{"compound": "tetragonal Sc2TiZn", "space_group": "P4/mmm, no. 123", "method": "DFT (r2SCAN)", "net moment [μB/atom]": 0.0}
{"compound": "orthorhombic Mg5Pd2", "space_group": "Ibam, no. 72", "method": "DFT (r2SCAN)", "states at the Fermi level [per eV per atom]": 0.34}
{"compound": "monoclinic Li4NiPd3O8", "space_group": "C2/m, no. 12", "method": "r²SCAN+U shifted to the HSE06 gap", "refractive index at 589 nm (at 16° from c)": 2.69, "refractive index at 589 nm (along b)": 2.89, "refractive index at 589 nm (at 45° from a)": 3.72}
{"compound": "orthorhombic terbium orthoferrite", "space_group": "Pnma, no. 62", "method": "r²SCAN+U", "net moment without 4f moments [μB per formula unit]": 0.00}
{"compound": "C8H16Cl2O4Pu", "space_group": "P-1", "method": "r²SCAN+rVV10", "mean Bader charge (Pu) [e]": 2.67, "mean Bader charge (H) [e]": 0.04, "mean Bader charge (C) [e]": 0.21, "mean Bader charge (O) [e]": -0.94, "mean Bader charge (Cl) [e]": -0.65}
{"compound": "orthorhombic LaGaOSe2", "space_group": "Pca2_1, no. 29", "method": "DFT (r2SCAN)", "electrons per atom (filled shells, La 5d)": 1.3, "band centre from the valence band top (filled shells, La 5d) [eV]": -2.68, "electrons per atom (filled shells, La 4f)": 0.2, "band centre from the valence band top (filled shells, La 4f) [eV]": -1.88, "electrons per atom (filled shells, Ga 4s)": 1.0, "band centre from the valence band top (filled shells, Ga 4s) [eV]": -7.21}
{"compound": "monoclinic Ag5GeTe6", "space_group": "C2/m, no. 12", "method": "r²SCAN+rVV10", "band centre from the Fermi level (filled shells, Te 5s) [eV]": -11.37, "electrons per atom (filled shells, Te 5p)": 4.4, "band centre from the Fermi level (filled shells, Te 5p) [eV]": -2.91}
{"compound": "BaBi2As2", "space_group": "R-3m", "method": "r²SCAN+rVV10", "absorption of a small sphere in water (400 to 700 nm) [μm²/μm³]": 12, "absorption of a small sphere in water (700 to 1350 nm) [μm²/μm³]": 7.0}
{"compound": "Ru2CrAl", "space_group": "P4/mmm", "method": "DFT (r2SCAN)", "absorption of a small sphere in water (400 to 700 nm) [μm²/μm³]": 10, "absorption of a small sphere in water (700 to 1350 nm) [μm²/μm³]": 3.4}
{"compound": "monoclinic W2Ni6Ru", "space_group": "C2/m, no. 12", "system": "Mössbauer hyperfine parameters of 99Ru", "method": "DFT (r2SCAN)", "isomer shift against Ru metal (Ru) [mm/s]": 0.12, "quadrupole coupling (Ru) [mm/s]": -0.48, "field gradient Vzz (Ru) [×10²¹ V/m²]": -6.21, "field gradient's asymmetry (Ru)": 0.07}
{"compound": "TlCdMoF6", "space_group": "P-31c", "method": "r²SCAN+U", "electrons per atom (filled shells, Mo 4d)": 3.8, "band centre from the valence band top (filled shells, Mo 4d) [eV]": -2.42, "electrons per atom (filled shells, F 2p)": 5.7, "band centre from the valence band top (filled shells, F 2p) [eV]": -4.30}
{"compound": "GdCr2Si2", "space_group": "I4/mmm", "method": "DFT (r2SCAN)", "calculated band gap [eV]": 0.0}
{"compound": "rhombohedral Sc4RuPd2Sn", "space_group": "R-3m, no. 166", "method": "DFT (r2SCAN)", "energy of formation [eV/atom]": -0.8}
{"compound": "tetragonal Zr2CrIr2CuAl2", "space_group": "P-4m2, no. 115", "method": "DFT (r2SCAN)", "field gradient Vzz (Al) [×10²¹ V/m²]": -0.72, "field gradient's asymmetry (Al)": 0.01, "quadrupole coupling size (Al) [MHz]": 2.55, "highest NQR line (Al) [MHz]": 0.764}
{"compound": "NbV3O8", "space_group": "Cm", "method": "hybrid DFT (HSE06)", "sizes of the largest moments within atomic spheres (V) [μB]": 1.42, "sizes of the largest moments within atomic spheres (O) [μB]": 0.12}
{"compound": "tetragonal Co3RuAl4", "space_group": "P4/mmm, no. 123", "method": "DFT (r2SCAN)", "elastic constant (C11) [GPa]": 314, "elastic constant (C12) [GPa]": 102, "elastic constant (C13) [GPa]": 116, "elastic constant (C33) [GPa]": 350, "elastic constant (C44) [GPa]": 146, "elastic constant (C66) [GPa]": 151}